First-principles data

transition-state theory on rev-vdW-DF2//r²SCAN+rVV10 run on OH-terminated amorphous SiO2 (4.1 OH nm⁻²), reaction (O)2Si(SiCl3)Cl* + H2O → (O)2Si(SiCl3)(OH)* + HCl (co-reactant's ligand exchange; following O-H* + Si2Cl6 → O-Si(SiCl3)Cl2* + HCl and then O-H* + O-Si(SiCl3)Cl2* → (O)2Si(SiCl3)Cl* + HCl; the grafted Si is bonded to two O of the surface; SiCl3 = trichlorosilyl), in-plane supercell area of 1.45 nm² (remark: r2SCAN+rVV10 missed its lab check on barriers; a higher saddle may lie on the way; one patch of a glass that a learned potential made) finished: log_10 r for barrier crossing from the gas phase (r in s⁻¹ per unoccupied site, p = 1 Torr, T = 100 °C) = -1.9, log_10 r for barrier crossing from the gas phase (r in s⁻¹ per unoccupied site, p = 1 Torr, T = 200 °C) = -1.3, log_10 r for barrier crossing from the gas phase (r in s⁻¹ per unoccupied site, p = 1 Torr, T = 300 °C) = -0.8, log_10 r for barrier crossing from the gas phase (r in s⁻¹ per unoccupied site, p = 1 Torr, T = 400 °C) = -0.5, log10(k/s⁻¹) from the adsorbed state at 100 °C = 2.2, log10(k/s⁻¹) from the adsorbed state at 200 °C = 4.1